{"formula": "low-density non-crystalline InGaZnO4 (mass density 5.24 g/cm³)", "case": "O atom (of a hydroxyl; neighbours In at 2.22 Å (which has 5 O), In at 2.25 Å (6 O), In at 2.30 Å (5 O); H at 0.969 Å; 0.97 Å from the defect) at interstitial H (charge +1; as a hydroxyl; nearest metals In at 2.6 Å, In at 2.7 Å, In at 2.7 Å, Zn at 2.7 Å and Zn at 3.6 Å), 1 eV broadening, energy scale calibrated to ZnO's measured peak", "xc": "LAK with a full core hole on r2SCAN geometries", "remark": "such values missed their lab check; a learned potential made the glass", "photon energy at which the O K-edge absorption cross section first reaches 0.25 Mb [eV]": 533.23, "intensity-weighted mean energy of the O K-edge absorption (528–548 eV) [eV]": 539.18, "O K-edge XAS peak position (1st of 3 peaks) [eV]": 535.0, "E_peak (O K-edge XAS, 2nd of 3 peaks) [eV]": 537.3, "O K-edge XAS peak energy E_peak (3rd of 3) [eV]": 539.6}